Simulation summary

r²SCAN+rVV10 gives the ligand transfer F* + AlCl3 → Cl* + AlFCl2, which hands Cl to a top Si atom (originally bonded to 3 O and 1 F) on amorphous SiO2 with 4.1 F/nm² (surface area of 1.45 nm² per cell) (remark: one patch of a glass that a learned potential made; the surface is metastable, as it has a lower form) a length of the newly formed Cl-Si bond in the product of 2.01 angstrom.